Simulation summary

Q: What does DFT-r2SCAN give for ScVSi2 (space group Pmc21) (+4.5% uniaxial strain along [001], other dimensions held)?
A: The density of states within about 0.2 eV of the Fermi level is 0.372 states/eV per atom.

Q: What does DFT-r2SCAN give for V3B2 (space group P4/mbm) (+3% shear strain between [001] and [100])?
A: The density of states within about 0.2 eV of the Fermi level is 0.330 states/eV per atom, the energy relative to the unstrained cell is 6.200 meV/atom and the shear stress is 6.765 GPa.

Task: estimate the DFT-r2SCAN result for monoclinic gallium aluminum antimonide (Ga$_{2}$AlSb$_{3}$) (space group C2/m, monoclinic) (-2% biaxial strain in the (001) plane).
Answer: density of states within about 0.2 eV of the Fermi level 0.344 states/eV per atom, energy relative to the unstrained cell 7.566 meV/atom and mean in-plane stress, positive in tension -2.441 GPa

Q: What does DFT (LDA) give for trigonal Ag$_{2}$PdSn intermetallic (space group P3m1, trigonal) (on the lattice of Ag2CuSn)?
A: The density of states within about 0.2 eV of the Fermi level is 0.311 states/eV per atom.

Q: What does DFT-PBEsol give for trigonal sodium lithium telluride (NaLiTe$_{2}$) (space group P3m1, trigonal) (remark: doubtful)?
A: The density of states within about 0.2 eV of the Fermi level is 0.059 states/eV per atom.

Q: What does DFT-PBEsol give for ZrSi2 (space group Fddd)?
A: The density of states within about 0.2 eV of the Fermi level is 0.335 states/eV per atom.

Q: What does r²SCAN+rVV10 give for cubic MnPt$_{3}$ intermetallic (space group Pm-3m, cubic) (on the lattice of MnCo3)?
A: The density of states within about 0.2 eV of the Fermi level is 0.562 states/eV per atom, the spin polarisation near the Fermi level is 40.22 % and the largest spin moment on one atom is 3.273 μB.
Measurements on unstrained MnPt3 (Cu3Au type, Pm-3m) find an ordered moment of 3.6 μB (for Mn, 77 K, atomically ordered).

Task: estimate the revPBE result for MgSc4CdAl2 (space group R-3m).
Answer: density of states within about 0.2 eV of the Fermi level 0.690 states/eV per atom

Q: What does PBE+D3(BJ) give for tetragonal sodium aluminum silicide (NaAlSi) (space group P4/nmm, tetragonal)?
A: The density of states within about 0.2 eV of the Fermi level is 0.139 states/eV per atom.

Task: estimate the revPBE result for Sc2PCl3 (space group P4/mmm) (on the lattice of Sc2PBr3).
Answer: density of states within about 0.2 eV of the Fermi level 0.370 states/eV per atom

Q: What does DFT-r2SCAN give for TaNbAsP (space group Imm2)?
A: The density of states within about 0.2 eV of the Fermi level is 0.132 states/eV per atom.

Task: estimate the DFT-PBE result for HfMoN2 (space group P3m1) (on the lattice of TiMoN2).
Answer: density of states within about 0.2 eV of the Fermi level 0.476 states/eV per atom